Computed values

r²SCAN molecular dynamics run on Si(100)-(2×1), with one H on each dimer atom, one impact of a neutral 25 eV Ne atom, incident along the normal, on a line that passes 1.92 Å from Si 1.2 Å below the top and 0.14 Å from Si 2.5 Å below the top, slab at 0 K, depths below the host's highest atom, negative above it (remark: the slab is thin for this impact; one trajectory, not a mean) finished: depth z of the projectile 27.1 fs into the simulation = 1.39 Å, depth z of the projectile 35.1 fs into the simulation = 1.46 Å, depth z of the projectile 69.8 fs into the simulation = 0.53 Å, depth z of the projectile 105 fs into the simulation = -0.51 Å, depth z of the projectile 140.2 fs into the simulation = -1.61 Å, depth z of the projectile 175.4 fs into the simulation = -2.72 Å